Within PET-MAD-S 1.6 (machine-learned potential), a (110) slab of AgCuSn [F-43m, #216] (slab thickness = 8.6 Å) is found to have a surface energy of 0.92 J/m².
Within DFT (r2SCAN), a (101) slab of ScTi2Ga4 [I4/mmm, #139] (slab thickness = 16.6 Å) is found to have a surface energy of 1.51 J/m².
Within DFT (r2SCAN), a (110) slab of Pt5Au [P4/mmm, #123] (slab thickness = 9.9 Å) is found to have a surface energy of 1.87 J/m².
Within r²SCAN+SOC, a (101) slab of TaIr4Al5 [P4/mmm, #123] (slab thickness = 8.7 Å) (remark: doubtful: it includes the strain energy of another functional's geometry) is found to have a surface energy of 2.75 J/m².
A (001) slab of Ta4InSe4S4 [F-43m, #216] (slab thickness = 10.4 Å) was studied in PET-MAD-S 1.6 (machine-learned potential), where its surface energy equals 0.27 J/m².
Within PET-OMat-S (machine-learned potential), the (100) surface of PrCrO4 [I41/amd] (10.8 Å film) is found to have a surface energy of 0.41 J/m².
Within hybrid DFT (HSE06), a (110) slab of Nb2VAu [P4/mmm, #123] (slab thickness = 9.1 Å) (remark: doubtful: it includes the strain energy of another functional's geometry) is found to have a surface energy of 1.98 J/m².
A (010) slab of ScPdAu4 [C2/m, #12] (slab thickness = 17.3 Å) was studied in PET-OMAD-S (machine-learned potential), where its surface energy equals 1.34 J/m².
A (001) slab of Co2PtNi2 [C2/m, #12] (slab thickness = 4.0 Å) was studied in PET-OMat-S (machine-learned potential), where its surface energy equals 2.51 J/m².
Within DFT-PBEsol, a (110) slab of CaSc4Pd5 [P4/mmm, #123] (slab thickness = 4.7 Å) is found to have a surface energy of 1.18 J/m².
Within r²SCAN+D4+SOC, the (10-10) surface of AuBi2Sb [R-3m] (5.0 Å film) (remark: doubtful: it includes the strain energy of another functional's geometry) is found to have a surface energy of 0.36 J/m².
Within PET-OMAD-S (machine-learned potential), a (100) slab of Rh4Zn3Sb [I4/mmm, #139] (slab thickness = 6.5 Å) is found to have a surface energy of 1.50 J/m².
A (110) slab of Mn5FeCo4 [P4/mmm, #123] (slab thickness = 7.9 Å) was studied in DFT (r2SCAN), where its surface energy equals 2.38 J/m².
A (100) slab of AgIBr2 [C2/m, #12] (slab thickness = 7.4 Å) was studied in hybrid DFT (HSE06), where its surface energy equals 0.02 J/m².
Within DFT (r2SCAN), a (001) slab of CoCu2Al4 [C2/m, #12] (slab thickness = 8.0 Å) is found to have a surface energy of 1.09 J/m².
The (0001) surface of D024 TiPt3 [P63/mmc] (4.5 Å film) was studied in hybrid DFT (HSE06) (remark: doubtful: it includes the strain energy of another functional's geometry), where its surface energy equals 1.93 J/m².
A (100) slab of MgZrSb [P4/nmm, #129] (slab thickness = 10.8 Å) was studied in DFT-PBEsol, where its surface energy equals 1.27 J/m².
Within BLYP, a (10-10) slab of Y3NiZn2Al3 [P-62m, #189] (slab thickness = 18.0 Å) (remark: doubtful: it includes the strain energy of another functional's geometry) is found to have a surface energy of 1.14 J/m².
Within hybrid DFT (HSE06), the (311) surface of PaO2 [Fm-3m] (8.1 Å film) (remark: doubtful: it includes the strain energy of another functional's geometry) is found to have a surface energy of 1.66 J/m².
Within DFT (r2SCAN), the (100) surface of SrMg4Ga2 [Cmmm] (4.5 Å film) is found to have a surface energy of 0.85 J/m².
Within DFT (LDA), a (11-20) slab of Sc3GeS2 [P-3m1, #164] (slab thickness = 3.7 Å) (remark: doubtful: it includes the strain energy of another functional's geometry) is found to have a surface energy of 1.34 J/m².
Within DFT (r2SCAN), a (100) slab of YbCuAs2 [P4/nmm, #129] (slab thickness = 9.7 Å) (remark: doubtful) is found to have a surface energy of 1.11 J/m².
The (11-20) surface of SrPtWO6 [P312] (10.5 Å film) was studied in DFT (r2SCAN) (remark: doubtful: a missing or small moment may come from starting with too little spin, or none), where its surface energy equals 1.11 J/m².
Within BLYP, a (110) slab of Ca3Al2Ge4 [C2/m, #12] (slab thickness = 15.4 Å) (remark: doubtful: it includes the strain energy of another functional's geometry) is found to have a surface energy of 0.56 J/m².